Calculated properties

Q: What does r²SCAN give for a Ga atom (bonded to 4 O; 3.30 Å from the defect) at an O vacancy (charge 0; the missing O was bonded to 3 In; nearest metals In at 1.9 Å, In at 2.1 Å, In at 2.4 Å, Ga at 3.3 Å and Ga at 3.6 Å) in low-density amorphous InGaZnO4 (4.75 g/cm³) (remark: not checked against measurements; a learned potential made the glass; with the core hole its sign may differ)?
A: The initial-state Ga 1s binding-energy shift (relative to its element's mean in the defect-free film) is 0.01 eV and the initial-state Ga 1s binding-energy shift (relative to the same atom without the defect) is -0.06 eV.